DFT results

* CuPtF6 (P-1): hybrid DFT (HSE06) calculated energy gap 3.14 eV
* C14 NbMn2: DFT (r2SCAN) shear modulus of elasticity 100 GPa, modulus of elasticity in tension 232 GPa
* BaMgO2 (P3121): perturbation theory (r2SCAN) ε∞ used in AMSET 3.4
* MgIrBr6 (C2): DFT (r2SCAN) net magnetic moment μ 0.12 μB/atom